Computed values

ordered Pb2SnSe0.5S0.5Te2 (No. 5) by PBE0 (remark: doubtful: the cell and its end members may not have kept one structure) → formation energy referenced to the Imm2 phases of Pb2SnSeTe2 and Pb2SnSTe2 -0.016 meV/atom